First-principles data

Crystal; Space group; Theory; Result
monoclinic RbHI3; C2/m, no. 12; r²SCAN+rVV10; "electron occupation of the 4p subshell per rubidium atom 6.0; Rb 4p-band center vs. VBM (occupied states) -10.12 eV; electron occupation of the 1s subshell per hydrogen atom 0.7; H 1s-band center vs. VBM (occupied states) -4.68 eV; electron occupation of the 5p subshell per iodine atom 5.3; I 5p-band center vs. VBM (occupied states) -1.38 eV"
Zr2Rh3In2; R-3m; r²SCAN; "electron occupation of the 5p subshell per indium atom 2.2; occupied In 5p band center relative to the Fermi level -3.26 eV"
orthorhombic CuCrZrS4; Imma, no. 74; r²SCAN; "electron occupation of the 3d subshell per copper atom 9.7; Cu 3d-band center vs. VBM (occupied states) -1.84 eV; electron occupation of the 3d subshell per chromium atom 4.7; Cr 3d-band center vs. VBM (occupied states) -2.56 eV; electron occupation of the 4d subshell per zirconium atom 2.6; electron occupation of the 3p subshell per sulfur atom 4.7"
tetragonal Sr4Pd4Al; P42/n, no. 86; r²SCAN; "electron occupation of the 4d subshell per palladium atom 9.6; occupied Pd 4d band center relative to the Fermi level -2.91 eV; electron occupation of the 3p subshell per aluminum atom 2.3; occupied Al 3p band center relative to the Fermi level -2.60 eV"
rhombohedral Hf3Fe8In; R3m, no. 160; r²SCAN; "electron occupation of the 5d subshell per hafnium atom 3.2; occupied Hf 5d band center relative to the Fermi level -2.33 eV; electron occupation of the 3d subshell per iron atom 6.8; occupied Fe 3d band center relative to the Fermi level -2.36 eV; electron occupation of the 5s subshell per indium atom 1.2; occupied In 5s band center relative to the Fermi level -6.62 eV"
monoclinic KNd(SO4)2·H2O; P21/c, no. 14; r²SCAN; "electron occupation of the 3p subshell per potassium atom 6.0; K 3p-band center vs. VBM (occupied states) -10.69 eV; electron occupation of the 5d subshell per neodymium atom 1.1; Nd 5d-band center vs. VBM (occupied states) -3.71 eV; electron occupation of the 1s subshell per hydrogen atom 0.4; H 1s-band center vs. VBM (occupied states) -6.77 eV"
tetragonal Ni7GeSb2P2; I4/mmm, no. 139; r²SCAN; "electron occupation of the 3d subshell per nickel atom 8.9; occupied Ni 3d band center relative to the Fermi level -2.41 eV; electron occupation of the 4s subshell per germanium atom 1.5; occupied Ge 4s band center relative to the Fermi level -10.07 eV; electron occupation of the 4p subshell per germanium atom 3.2; occupied Ge 4p band center relative to the Fermi level -4.96 eV"
tetragonal NbPd15Sn4; P4/mmm, no. 123; r²SCAN; "electron occupation of the 5p subshell per tin atom 2.4; occupied Sn 5p band center relative to the Fermi level -4.52 eV"
cubic FeSn3Te; Pm-3m, no. 221; r²SCAN+rVV10; "electron occupation of the 3d subshell per iron atom 7.2; Fe 3d-band center vs. VBM (occupied states) -1.38 eV; electron occupation of the 5s subshell per tin atom 1.6; Sn 5s-band center vs. VBM (occupied states) -6.85 eV; electron occupation of the 5p subshell per tin atom 2.2; electron occupation of the 5s subshell per tellurium atom 1.9"
orthorhombic ZrTi2Sb; Cmcm, no. 63; r²SCAN; "electron occupation of the 4d subshell per zirconium atom 3.3; occupied Zr 4d band center relative to the Fermi level -2.20 eV; electron occupation of the 3d subshell per titanium atom 3.0; occupied Ti 3d band center relative to the Fermi level -1.36 eV; electron occupation of the 5s subshell per antimony atom 1.5; occupied Sb 5s band center relative to the Fermi level -10.59 eV"
hexagonal Mo4GaAlC2; P-6m2, no. 187; r²SCAN; "electron occupation of the 3p subshell per aluminum atom 2.1; occupied Al 3p band center relative to the Fermi level -3.72 eV; electron occupation of the 2p subshell per carbon atom 3.1; occupied C 2p band center relative to the Fermi level -5.78 eV"
Sc4MgAgIn2; R-3m; r²SCAN; "electron occupation of the 5p subshell per indium atom 3.1; occupied In 5p band center relative to the Fermi level -2.27 eV"